DFT results

rVV10 predicts that InSiS₃ (C2/m) has a mean distance from Si to its 4 nearest neighbours of 2.183 Å. r2SCAN predicts that PbSi₃Ge₈ (P1) has a mean distance from Si to its 4 nearest neighbours of 2.421 Å. r2SCAN gives Sr4SiGeO8 (F222) a mean distance from Si to its 4 nearest neighbours of 1.650 Å. r2SCAN predicts that Mg₂Ca₂Si₃Ge₃ (Pm) has a mean distance from Si to its 4 nearest neighbours of 2.503 Å and a mean distance from Ge to its 4 nearest neighbours of 2.550 Å. PBEsol gives Si3GeO8 (C2) a mean distance from Si to its 4 nearest neighbours of 1.623 Å and a mean distance from Ge to its 4 nearest neighbours of 1.742 Å. r2SCAN predicts that Sn₂SiN₄ (P2₁/m) has a mean distance from Si to its 4 nearest neighbours of 1.775 Å and a mean distance from Sn to its 4 nearest neighbours of 2.020 Å. r2SCAN predicts that Sn₇Ge₆Pb₂Si (Pm) has a mean distance from Si to its 4 nearest neighbours of 2.566 Å and a mean distance from Pb to its 4 nearest neighbours of 2.766 Å. r2SCAN gives Ru₂La₂SiGe (Imma) a mean distance from Si to its 4 nearest neighbours of 2.422 Å. HSE06 gives Ti₂La₂SiO₉ (C2/m) a mean distance from Si to its 4 nearest neighbours of 1.625 Å. r2SCAN gives Sn₃Si₂Ge (Cm) a mean distance from Si to its 4 nearest neighbours of 2.560 Å. r2SCAN gives RuNiSrSiGe (C222₁) a mean distance from Si to its 4 nearest neighbours of 2.318 Å.